Q: What does r2SCAN+rVV10 give for the etch step (*O)2Si(CH3)2 + H2O(g) → (*O)2Si(CH3)(OH) + CH4(g) (H2O replacing CH3) on amorphous SiO2 with 4.1 Si-CH3 per nm² (at the Si that starts bonded to O at 1.64, O at 1.65, C at 1.84 and C at 1.85 Å, whose 1.85 Å bond breaks, 1.45 nm² cell) (remark: this method missed its lab check on barriers; may include the release of crowding strain; one patch of a glass that a learned potential made; one site of one small amorphous model)?
A: The energy barrier from the adsorbed reactants to the transition state is 2.18 eV, the transition-state energy relative to the separated reactants is 1.81 eV and the activation energy of the reverse reaction starting from the adsorbed products is 3.30 eV.